DFT-LDA predicts that monoclinic GaAlP2 (001) in P2/m (19.4-Å-thick slab) (remark: doubtful: it includes the strain energy of another functional's geometry) has a surface energy of 0.6 J/m2.
GGA-PBEsol gives La5NS4 in R-3m a bulk modulus of 96 GPa.